Simulation summary

PBEsol on r2SCAN+rVV10 geometries predicts that a free-standing (-111) film of 6 cation layers cut from monoclinic (P21/c) HfO2 (with 2 H2O taken up on each face, doped with 2 N for O and 1 O vacancy per 44 Å² cell, dopants in the second cation layer) (remark: the same calculation in r2SCAN+rVV10 missed its lab check) has a segregation energy E_seg relative to the slab center (negative = favorable) of -0.049 eV per N.